DFT results

Within r2SCAN with HSE06 band edges, a Zn antisite on the Sr site (Zn_Sr) in Sr2ZnS3 in Pnma (Wyckoff position 4c at (0.24, 0.25, 0.96)) (remark: further charges may be stable) is found to have a no. of unpaired electrons for defect charge +2 of 0.00, a no. of unpaired electrons for defect charge 0 of 0.00, a no. of unpaired electrons for defect charge -1 of 1 and a no. of unpaired electrons for defect charge -2 of 0.00.
Within r2SCAN+rVV10 with HSE06 band edges, N on O's site in alpha-V2O5 in Pmmn (site 4e at 0.25 0.1 0.49) is found to have a no. of unpaired electrons for defect charge +3 of 0.00, a no. of unpaired electrons for defect charge +2 of 1, a no. of unpaired electrons for defect charge +1 of 0.00 and a no. of unpaired electrons for defect charge -1 of 0.00.
Zr replacing La (Zr_La) in LaCuTeS in P21/c was studied in r2SCAN with HSE06 band edges (remark: further charges may be stable), where its no. of unpaired electrons for defect charge +1 equals 0.00 and its no. of unpaired electrons for defect charge 0 equals 1.
Within r2SCAN with HSE06 band edges, the Nb self-interstitial (Nb_i) in ferroelectric LiNbO3 in R3c (remark: further charges may be stable) is found to have a no. of unpaired electrons for defect charge +5 of 0.00, a no. of unpaired electrons for defect charge +4 of 1, a no. of unpaired electrons for defect charge +3 of 0.00 and a no. of unpaired electrons for defect charge -1 of 0.00.